First-principles data

formula  symmetry  system  method  remark  result
BaYLiSe3  P21/m  -  PBEsol  -  mean electron mass 0.43 m_e
Ti2NbAl3  P-3m1  (11-20) surface, 9.0 Å film  LDA  -  density of states within about 0.2 eV of the Fermi level 0.895 states/eV per atom
sodium sulphite (Na₂SO₃)  P3̄  fluorine on the oxygen site (FO), 1 in 18  LDA  -  calculated gap between filled and empty levels 0.783 eV
TiSn₂Pt₂Se₁₀  C2/m  -  HISS  -  calculated smallest direct gap 1.020 eV
Zn₃CdHg₆S₂Te₈  Cm  -  r2SCAN  doubtful: the cell and its end members may not have kept one structure  energy of mixing from Cd2Hg3STe4 and Zn2Hg3STe4 in the R3m structure -13.75 meV/atom
Ti₃Al₇ (110) surface  C2/m  11.2 Å film  LDA  -  density of states within about 0.2 eV of the Fermi level 0.524 states/eV per atom
NiCu₃ (001) surface  Pmmn  4.3 Å film  HSE06  -  work function 4.69 eV
Ga2BP3  P3m1  (11-20) surface, 3.6 Å film  HSE06  -  surface energy 0.49 J/m2